DFT results

## monoclinic HfO2, substitutional rhodium on the hafnium site (Rh_Hf), charge +2, spin 3/2, about C1 symmetry, nucleus: O with 1 Rh at 1.90 Å and 2 Hf at 2.11 to 2.17 Å, 1.9 Å from the atom with the most spin
DFT-HSE06 results
remark: a lower, rearranged state exists
principal ¹⁷O hyperfine value (smallest in size): 3.37 MHz
principal ¹⁷O hyperfine value (middle in size): 4.89 MHz
principal ¹⁷O hyperfine value (largest in size): -21.9 MHz
core-polarization part of the isotropic ¹⁷O hyperfine coupling: 6.43 MHz